Simulation summary

| Compound | Symmetry | Case | Functional | Remark | Electron affinity [eV] | experiment |
|---|---|---|---|---|---|---|
| Ta2O5 | Cmmm | (010) surface, 6.5 Å film | DFT-PBE | - | 3.56 | Ta2O5 (phase not stated): electron affinity 3.2 eV |
| Ge$_2$SSe | Pmc2$_1$ | 2D sheet, 4 monolayers | rev-vdW-DF2 | doubtful | 3.70 | - |
| MoSSe | P$\bar{3}$m1 | 2D sheet, 2 monolayers | r2SCAN+rVV10 | - | 3.80 | - |
| (11$\bar{2}$0)-oriented CsAsF$_6$ surface | R$\bar{3}$ | 7.4-Å-thick slab | HSE06@PBE | - | 2.76 | - |
| 3C-SiC | F-43m | (110) surface, 6.2 Å film, hydrogen-capped | HSE06@PBE | - | 2.34 | - |
| ZrHf$_3$S$_4$Se$_4$ | Pm | 2D sheet, 1 ML | DFT (LDA) | - | 5.44 | - |
| (11$\bar{2}$0)-oriented Al$_2$InSb$_3$ surface | P3m1 | 8.8-Å-thick slab | DFT (LDA) | - | 4.28 | - |
| GeO$_2$ | - | (101) surface slab, approximately 7 Å thick, with S on the outermost O sites | DFT-PBEsol | - | 5.09 | - |